CaAg (space group P4/mmm)
functional: PET-OMat-S (machine-learned potential)
remark: doubtful: the cell and its end members may not have kept one structure
mixing enthalpy (reference states: Ca and Ag, both in space group Fm-3m): -320.8 meV per atom